Simulation summary

compound  case  theory  remark  result
B substituting for Si at the metastable form of the coincidence interface of Si-terminated NiSi2(111) with O-terminated α-quartz SiO2(0001)  one solute atom per 0.88 nm², matched at 7:4 surface cells, rotated by 19.1°, SiO2 strained by 2.4% and 2.4%  RPBE  not checked against measurements; an idealized interface, with no sites tried inside the SiO2; the partner has distorted; the clean interface may be only metastable  segregation energy from a substitutional site in bulk NiSi2 (negative if bound) (most stable site) -1.12 eV
substitutional S on the Ni site at the coincidence-site interface of Si-terminated NiSi2(111) and Ta-terminated WC-structured TaN(0001)  substituting on the most open Ni site, one solute atom per 0.88 nm², matched at 7:12 surface cells, rotated by 10.9°, TaN strained by -1% and -1%  r2SCAN  not checked against measurements; an idealized interface, with no sites tried inside the TaN; the solute relaxes over 1 Å off that site  segregation energy from a substitutional site in bulk NiSi2 (negative if bound) -2.43 eV
Co substituting for Si at the Σ5 (310)[001] symmetric tilt grain boundary in fluorite NiSi2  one solute atom per 0.92 nm²  RPBE  not checked against measurements  segregation energy from a substitutional site in bulk NiSi2 (negative if bound) (most stable site) -0.10 eV
Cl_Ni substitutional defect at the coincidence interface of NiSi2(111) terminated by Si and TiN(111) terminated by Ti  substituting for Ni 0.6 Å from the interface plane, one solute atom per 0.88 nm², matched at 7:12 surface cells, rotated by 10.9°, TiN strained by -2.8% and -2.8%  r2SCAN  not checked against measurements; an idealized interface, with no sites tried inside the TiN; the solute relaxes over 1 Å off that site  segregation energy from a substitutional site in bulk NiSi2 (negative if bound) -2.26 eV
As substituting for Si at the coincidence interface of Si-terminated NiSi2(111) with Si-terminated 3C-SiC(111)  substituting on the most compressed Si site, one solute atom per 1.13 nm², matched at 9:13 surface cells, rotated by 13.9°, SiC strained by 2.9% and 2.9%  r2SCAN  not checked against measurements; an idealized interface, with no sites tried inside the SiC  segregation energy from a substitutional site in bulk NiSi2 (negative if bound) 0.58 eV